{"formula": "ZrHfLaKO6", "sg": "F-43m, No. 216", "xc": "PBEsol", "remark": "doubtful", "hole effective mass (harmonic mean over directions) [mₑ]": 1.343}
{"formula": "delafossite TaCuN2", "case": "(10-10) plane strained biaxially by +1.6%", "xc": "GLLB-SC", "hole effective mass (harmonic mean over directions) [mₑ]": 0.447}
{"formula": "AlCuTe2", "case": "nanosheet, uniaxial strain of +6% in the sheet plane, transverse to the shortest primitive vector", "xc": "PBEsol", "hole effective mass (harmonic mean over directions) [mₑ]": 0.376, "strain energy [meV atom⁻¹]": 23.90, "uniaxial stress (tension positive) [N/m]": 2.959}
{"formula": "GeSi2O6", "sg": "C222, No. 21", "case": "(001) plane strained biaxially by -0.5%", "xc": "PBEsol", "remark": "doubtful", "hole effective mass (harmonic mean over directions) [mₑ]": 2.872}